Computed values

Task: estimate the the Bethe-Salpeter equation (on r²SCAN's bands, from G0W0's gap) result for LiTaO2F2 (I-4m2) (gap: G0W0).
Answer: calculated energy of the lowest optically active exciton (with E_g from G0W0) 4.90 eV

Task: estimate the the Bethe-Salpeter equation (on r²SCAN's bands, from G0W0's gap) result for CsBiF6 (R-3) (gap: G0W0).
Answer: calculated energy of the lowest optically active exciton (with E_g from G0W0) 5.02 eV